According to PBE, a neutral manganese vacancy defect (VMn) in manganese sulfide in #119 (+2% biaxial (001) strain, 32-atom supercell, Mn-rich conditions) has a formation energy E_f of 2.39 eV.

According to PBE, a neutral hydrogen vacancy defect (VH) in alpha-HO2Sc in #62 (32 atoms per supercell) has a mean outward displacement of first-shell atoms from the defect site of 0.074 Å and a maximum host-atom displacement of 0.092 Å.

According to PBEsol, the (010) AsGa3PSb surface in #8 (6.2 Å slab) has an electron affinity χ of 4.76 eV.

At the HSE06@PBE level, a neutral tellurium vacancy defect (VTe) (site 4 of 6) in Cd2Te3Zn in #156 (36 atoms per supercell) shows a calculated largest Eg near the Fermi energy of 1.360 eV and a calculated HOMO-LUMO gap of 1.360 eV.

According to PBEsol, a neutral manganese vacancy defect (VMn) in MnZn in #221 (32 atoms per supercell) has a density of electronic states g(E) within roughly 0.4 eV on either side of the Fermi level of 0.618 states/eV per atom, a spin polarisation near the Fermi level of -40.37 %, a net spin magnetization integrated over the cell of 42.06 μB and a highest spin moment of any atom of 2.923 μB.

At the r²SCAN level, the (110) calcium hydride surface in #225 (17.1 Å slab) shows an IP of 2.95 eV.

At the LAK level, fluorite-type nickel disilicide (remark: doubtful) shows a density of electronic states g(E) within roughly 0.4 eV on either side of the Fermi level of 0.256 states/eV per atom.

At the PBEsol0 level, bismuth incorporated on the sulfur sublattice (BiS) (site 2 of 4) in MoS2Se2W in #156 (substitution level 1/12) shows a calculated HOMO-LUMO gap of 0.523 eV, a net spin magnetization integrated over the cell of 1 μB and a highest spin moment of any atom of 0.124 μB.

At the PET-OMat-S (machine-learned potential) level, a neutral silicon vacancy defect (VSi) (site 1 of 6) in Si8TaTi3 in #8 (24-atom host supercell, chemical potentials taken from the elemental phases) shows a formation energy E_f of 0.57 eV.

At the LAK level, ScSbSe2Te in R3m shows a calculated energy gap of 0.72 eV.

At the LDA level, Zr substituting for Ca in LiCaCu4 in Cmmm (under +0.5% of biaxial strain in the (100) plane ({11-20} on the underlying hexagonal axes), 25% Zr) shows a density of electronic states g(E) within roughly 0.4 eV on either side of the Fermi level of 0.486 states/eV per atom.

According to PBEsol, the (100) AsGa2N surface in #31 (7.1 Å slab) has an electron affinity χ of 4.02 eV.

In the lab, Si0.5Ge0.5 (alloy, amorphous) shows an optical gap of 1.45 eV (film, hydrogenated a-Si,Ge:H, about 50 at.% Ge, glow discharge, Tauc plot). According to PBE0@PBE, the (0001) surface of SiGe in R-3m (19.4 Å film, hydrogen-capped) has a calculated energy gap of 2.01 eV.

According to PBEsol, the (11-20) CdS2Zn surface in #156 (7.9 Å slab) has an electron affinity χ of 3.99 eV.

At the PBE0@PBE level, a sheet of S3Sb4Se3 in #26 (2-layer stack) (remark: doubtful) shows an electron affinity χ of 3.74 eV.

Experimentally, bulk Rh2O3 (I, R-3c) has a band gap of 1.4 eV. According to LDA, the (0001) rhodium(III) oxide surface in #167 (9.3 Å slab) has a calculated energy gap of 0.38 eV.

At the r²SCAN+D3(BJ) level, the (11-20) AgCu2Sn surface in #187 (8.1 Å slab) (remark: doubtful: it includes the strain energy of another functional's geometry) shows a specific surface energy of 1.14 J/m².

According to r²SCAN+SOC, aluminum incorporated on the mercury sublattice (AlHg) in HgMgS2 in #115 (substitution level 1/8) (remark: doubtful: it includes the strain energy of another functional's geometry) has a ΔE_sub of -1.35 eV.

At the PBEsol level, a neutral aluminum-on-arsenic antisite (AlAs) in AlAsInP in #9 (32-atom host supercell, chemical potentials taken from the elemental phases) shows a formation energy E_f of 3.11 eV.

According to r²SCAN, germanium incorporated on the arsenic sublattice (GeAs) in AlAsBiIn in #160 (substitution level 1/7) has a unit-cell parameter a of 4.395 Å, a lattice parameter c of 21.72 Å, a mean distance between the dopant and its 4 nearest neighbours of 2.576 Å and an atomic volume change ΔΩ/Ω0 of 0.064 %.

As measured, Zn0.6Mg0.4O (alloy, wurtzite, P63mc) has an optical gap of 4.35 eV (film, 298 K, direct-gap plot, excitonic edge, barrier layer, optical transmittance). At the PBE0@PBE level, sulfur incorporated on the oxygen sublattice (SO) (site 2 of 5) in Mg2O5Zn3 in #160 (substitution level 1/15) shows a calculated largest Eg near the Fermi energy of 3.260 eV and a calculated HOMO-LUMO gap of 3.260 eV.

According to PBEsol, Sb substituting for Si (site 2 of 2) in α-Si3N4 in P31c (1 in 12) has a net spin magnetization integrated over the cell of 1 μB and a highest spin moment of any atom of 0.202 μB.

According to r²SCAN, PaSO in F-43m has a density of electronic states g(E) within roughly 0.2 eV on either side of the Fermi level of 1.099 states/eV per atom and an average Fermi velocity of 1.678 10⁵ m/s.

At the RPBE level, the (100) surface of PdNiSi2 in Pmn21 (10.2 Å film) shows a work function Φ of 4.58 eV.